Simulation summary

* half-Heusler NbRuSb (space group F-43m): DFT-r2SCAN theoretical Kane energy parameter of the lowest vertical band-to-band transition 1.79 eV
* Pb4La2O7 (space group P-1): DFT-r2SCAN theoretical Kane energy parameter of the lowest vertical band-to-band transition 0.01 eV